Simulation summary

revTPSS run on rock-salt InSe in Fm-3m, at 1 GPa finished: density of states within about 0.2 eV of the Fermi level = 0.487 states/eV per atom
PW91 run on VTi3Si4 in Pmmm, -2.4% uniaxial strain along [100] finished: density of states within about 0.2 eV of the Fermi level = 0.593 states/eV per atom
PBE run on AgPtMnGe in F-43m finished: density of states within about 0.2 eV of the Fermi level = 0.338 states/eV per atom, mean Fermi velocity = 6.101 10⁵ m/s, spin polarisation near the Fermi level = 1.09 %, largest spin moment on one atom = 4.172 μB
AM05 run on ZnCoTe2 in P-3m1, +1.5% uniaxial strain along [11-20] finished: density of states within about 0.2 eV of the Fermi level = 0.686 states/eV per atom, mean Fermi velocity = 4.473 10⁵ m/s, energy relative to the unstrained cell = 0.931 meV/atom, uniaxial stress, positive in tension = 1.112 GPa
PBEsol run on Al3CuNiCo in Amm2, +4.5% shear strain between [100] and [001] finished: density of states within about 0.2 eV of the Fermi level = 0.437 states/eV per atom, energy relative to the unstrained cell = 9.287 meV/atom, shear stress = 5.593 GPa
PBEsol run on Pd3TeO6 in R3 (remark: doubtful) finished: density of states within about 0.2 eV of the Fermi level = 0.407 states/eV per atom
PBE run on Al2AuInP4 in Pmm2 finished: density of states within about 0.2 eV of the Fermi level = 0.342 states/eV per atom
PBEsol run on GaRhLi2 in F-43m, -3% biaxial strain in the (001) plane finished: density of states within about 0.2 eV of the Fermi level = 0.323 states/eV per atom, mean Fermi velocity = 7.643 10⁵ m/s, mean in-plane stress, positive in tension = -2.473 GPa
r²SCAN run on Mn2OSe in C2, on the lattice of Cu2OSe finished: density of states within about 0.2 eV of the Fermi level = 0.413 states/eV per atom, mean Fermi velocity = 2.889 10⁵ m/s, spin polarisation near the Fermi level = 76.72 %, largest spin moment on one atom = 3.287 μB
vdW-DF-C09 run on Ga3Co2Ir in P4/mmm, at 9 GPa finished: density of states within about 0.2 eV of the Fermi level = 0.457 states/eV per atom, spin polarisation near the Fermi level = 13.38 %, largest spin moment on one atom = 0.227 μB
SCAN run on WTiGe in P-62m, at 12 GPa finished: density of states within about 0.2 eV of the Fermi level = 0.770 states/eV per atom
PBEsol run on HfTa2C3 in I4/mmm finished: density of states within about 0.2 eV of the Fermi level = 0.286 states/eV per atom, shear modulus (Hill average) = 223.7 GPa, Young's modulus (Hill average) = 541.8 GPa, elastic constant C11 = 587.5 GPa, elastic constant C12 = 228.2 GPa, elastic constant C13 = 117.4 GPa
PBE run on BiCu in R-3m finished: density of states within about 0.2 eV of the Fermi level = 0.455 states/eV per atom, mean Fermi velocity = 11.99 10⁵ m/s
RPBE run on NiHfGe in P4/nmm, on the lattice of PdNiGe finished: density of states within about 0.2 eV of the Fermi level = 0.433 states/eV per atom
PW91 run on Co4Ir in I4/mmm finished: density of states within about 0.2 eV of the Fermi level = 1.337 states/eV per atom, spin polarisation near the Fermi level = -28.96 %, largest spin moment on one atom = 1.693 μB
r²SCAN run on NbTaS2Se2 in P3m1, +3% biaxial strain in the (0001) plane finished: density of states within about 0.2 eV of the Fermi level = 0.843 states/eV per atom